First-principles data

- β-silicon carbide, substitutional W on the Si site, 3C polytype, charge +1, spin 1/2, about D2d symmetry, nucleus: W with 4 C at 1.99 Å, part of the defect and with the most spin: PBEsol on HSE06 geometries (remark: transition-metal guests' couplings missed their lab check; not a gapped ground state in this method; the orbital term is left out, and may be large; the isotropic part lacks core polarization) axial part b of the tungsten-183 hyperfine interaction (A∥ = a_iso + 2b) -19.2 MHz
- Ru2Al3 (I4/mmm, #139), substrate-free layer, 2.86 nm thick, parallel to the (001) plane, 20 atomic layers, both faces Al-terminated and cut 1.26 Å above the next Ru layer: RPBE on rescaled r2SCAN geometries (remark: this method missed its lab check on elements' work functions) work function 3.22 eV
- aqueous oxidation of the Ge-Ge bond of GeH2-Ge on an edge of a ten-atom cage cut from germanium and capped with H, as on a (100) face (a cluster model of germanium) by H2O2, 3 further explicit waters, etchant at 1 mol/L, one-step oxidation: ωB97M-V/SMD//B3LYP-D4 (remark: this method missed its lab check) Gibbs free energy of association of the separated reactants into the reactant complex at 25 °C 22.4 kJ mol⁻¹, Gibbs free energy change from the separated reactants to the product complex at 25 °C -314.9 kJ mol⁻¹
- zb-ZnO with 4.17% Se on the anion sublattice, stress-free, Zn48O46Se2 cell: HSE06 on r2SCAN+rVV10 geometries (remark: not checked against measurements) energy relative to the wurtzite-type (B4) structure 23.4 meV per formula unit
- quartz (silica) (P3221, #154), missing Si atom next to substitutional S on the O site, charge 0, C1 symmetry, local vibrational mode: the 2nd highest of 2, mostly of atoms other than the defect's S, in a phonon gap: RPBE at r2SCAN's lattice (remark: its lab check passed, but had no case like this; the defect's name may not fit its relaxed structure) ω_harm 870 cm⁻¹
- additional B atom in a-TiSi, in one cell, at the most stable site, with nearby atoms Si 2.06, Si 2.08, Ti 2.19, Ti 2.26, Ti 2.27, Ti 2.37, Ti 2.38 Å away, without zero-point energy: RPBE on rescaled r2SCAN geometries (remark: not checked against measurements; a learned potential made the glass) solution energy per solute atom at the energetically preferred site, with respect to α-rhombohedral boron -0.69 eV
- near-interfacial O vacancy in the am-Al2O3/ZnO(11-20) heterostructure, 5.3 Å into the amorphous Al2O3 from interface 1, total charge +2, reaction: H in the O vacancy + H on a nearby anion → the vacancy + H2: r2SCAN + transition-state theory with a kT/h prefactor (remark: one path at one site in one model; not checked against measurements) decadic logarithm of the ZPVE-corrected rate constant of the reverse reaction in s⁻¹ at 125 °C 2.0, decadic logarithm of the ZPVE-corrected rate constant of the reverse reaction in s⁻¹ at 400 °C 6.7
- freestanding (-111)-oriented monoclinic HfO2 (P21/c) thin film with a thickness of 6 cation layers, bare, doped with 2 Dy for Hf and 1 O vacancy per 44 Å² cell, dopants in the second cation layer: one-shot HSE06 on r2SCAN+rVV10 orbitals and geometries (remark: the same calculation in r2SCAN+rVV10 missed its lab check; includes a move of the O vacancy to the surface) Dy segregation energy relative to the film centre, negative when favourable -0.478 eV per Dy
- pristine Mo(110), band of the Mo-O stretch of O bonded to C and three Mo (the higher in wavenumber of 2 such; one mode per cell) at the reacting site before the step OMe* → O* + CH3* (earlier: OMe is adsorbed alone), 1.1 nm² cell: r2SCAN+rVV10 (remark: such values missed their lab check in r2SCAN+rVV10) harmonic vibrational wavenumber ν̃ 383 cm⁻¹, harmonic frequency of the deuterated isotopologue (D replacing H) 370 cm⁻¹
- amorphous In-Ga-Zn oxide (In:Ga:Zn = 3:1:1), O atom (bonded to 3 In and 1 Zn; 3.37 Å from the defect) at an O vacancy (charge +2; the missing O was bonded to 3 In and 1 Zn; nearest metals In at 2.2 Å, In at 2.4 Å, Zn at 2.7 Å, In at 2.7 Å and Zn at 2.9 Å): HSE06 on r2SCAN geometries (remark: such values missed their lab check; a learned potential made the glass) oxygen-17 quadrupolar coupling C_Q 1.63 MHz
- interstitial O near the interface of amorphous ZrO2 on amorphous Al2O3, 3.2 Å into the amorphous ZrO2 from interface 2, bonded to 2 O at charge +2, bonded to 3 Zr at charge -2: HSE06 hybrid DFT (remark: one site in one model; this method missed its lab check; includes rebonding) vertical CTL (+1 → 0) referenced to the VBM of a-ZrO2 3.32 eV, Franck-Condon relaxation energy in charge state 0 after the vertical transition from +1 2.08 eV, 1D configuration coordinate offset ΔQ, charge states +1/0 22.6 amu^½ Å
- (0001) surface of ruthenium, initially bare, with 1.3 oxygen atoms added per square nanometer, recoil ejection of O from the surface, kick along the outward normal to the O atom, which has 3 O-Ru bonds to the surface and is outermost, 0.76 nm² cell at 0 K: PBEsol on r2SCAN geometries (remark: the same calculation in r2SCAN missed its lab check on differences between elements' cohesive energies) ΔE for removal of neutral O to infinity (all atoms frozen) 6.89 eV